Calculated properties

1. SiBr2N(CH3)2* → SiBrN(CH3)2* + Br* on Si-terminated TiSi(210) (b < c < a): harmonic transition-state theory on rev-vdW-DF2 (remark: this method missed its lab check on barriers) lg(k_fwd/s⁻¹) at 200 °C 12.3, lg(k_fwd/s⁻¹) at 300 °C 12.3, lg(k_fwd/s⁻¹) at 400 °C 12.3, lg(k_rev/s⁻¹) at 300 °C, site-normalised, unit coverages 10.9
2. surface reaction CHCHO(ads) + O(ads) → CHCO(ads) + OH(ads) on Rh(211): harmonic transition-state theory on r²SCAN+rVV10//rev-vdW-DF2 (remark: the same calculation in rev-vdW-DF2 missed its lab check on barriers; the slab's lower magnetic state isn't used) common logarithm of the rate constant of the forward reaction in s⁻¹ per site, at 200 °C and unit coverages -0.9, common logarithm of the rate constant of the forward reaction in s⁻¹ per site, at 300 °C and unit coverages 1.5, common logarithm of the rate constant of the forward reaction in s⁻¹ per site, at 400 °C and unit coverages 3.2, lg(k_rev/s⁻¹) at 300 °C, site-normalised, unit coverages -7.1